| compound | case | theory | remark | result |
|---|---|---|---|---|
| a free-standing (001) film of 6 cation layers cut from monoclinic (P21/c) Hf0.5Zr0.5O2 | Hf and Zr in alternate planes, with 4 H2O taken up on each face per 27 Å² cell | one-shot HSE06 on r2SCAN+rVV10 orbitals and geometries | not checked against measurements; some molecules are loosely bound and turn easily; sensitive to the arrangement of H; the k-mesh can miss a band edge | ionisation energy (face with the higher vacuum level) 7.58 eV; ionisation energy (face with the lower vacuum level) 6.14 eV; electron affinity (face with the higher vacuum level) 2.21 eV; electron affinity (face with the lower vacuum level) 0.78 eV; computed band gap (counting any surface states) 5.37 eV |
| vacuum-separated HfO₂ (110) slab containing 8 cation layers and constructed from the monoclinic structure (space group P21/c) | with 3 H2O taken up on each face per 38 Å² cell | one-shot HSE06 on r2SCAN+rVV10 orbitals and geometries | this method missed its lab check; sensitive to the arrangement of H; the k-mesh can miss a band edge | ionisation energy (from the bulk band edge, mean of both faces) 6.87 eV |
| a free-standing (001) film of 7 cation layers cut from monoclinic (P21/c) ZrO2 | bare | one-shot HSE06 on r2SCAN+rVV10 orbitals and geometries | this method missed its lab check; the k-mesh can miss a band edge | ionisation energy (from the bulk band edge, mean of both faces) 8.34 eV |